DFT results

With r2SCAN molecular dynamics, we obtain for the recoil ejection of HfF from the surface of fluorinated (1̄11) facet of m-HfO₂ carrying 18.3 F per nm² (kick 25° from the outward normal at a random open azimuth to the group HfF as a whole, which has 3 Hf-O and 4 Hf-F bonds to the surface and whose Hf lies 1.78 Å below the highest atom, 1.31 nm² cell at 0 K, one trajectory after a recoil of 13.0 eV, the departing fragment being the kicked atoms with any ligands that hung on them, less any that have broken away) (remark: may be off, as the trajectory didn't conserve energy well) a force pulling the departing fragment back (at 18.22 fs) of 3.82 eV/Å, a force pulling the departing fragment back (at 35.48 fs) of 3.28 eV/Å, a force pulling the departing fragment back (at 53.48 fs) of 2.95 eV/Å, a force pulling the departing fragment back (at 74.48 fs) of 3.65 eV/Å, a force pulling the departing fragment back (at 101.36 fs) of 3.80 eV/Å and a force pulling the departing fragment back (at 140.9 fs) of 0.22 eV/Å. With r2SCAN molecular dynamics, we obtain for the recoil ejection of F from the surface of 4.9 nm⁻² single-silanol α-cristobalite SiO₂(101) modified by 4.9 nm⁻² HF (kick along the outward normal to the F atom, which has no covalent bonds to the surface and lies 1.97 Å below the highest atom, 1.63 nm² cell at 0 K, one trajectory after a recoil of 3.608 eV, the departing fragment being the kicked atoms with any ligands that hung on them, less any that have broken away) (remark: may be off, as the trajectory didn't conserve energy well) a force pulling the departing fragment back (at 8.79 fs) of 4.99 eV/Å, a force pulling the departing fragment back (at 23.79 fs) of -0.27 eV/Å, a force pulling the departing fragment back (at 39.16 fs) of 0.51 eV/Å, a force pulling the departing fragment back (at 53.6 fs) of 4.68 eV/Å, a force pulling the departing fragment back (at 68.94 fs) of -0.53 eV/Å and a force pulling the departing fragment back (at 84.17 fs) of -0.65 eV/Å.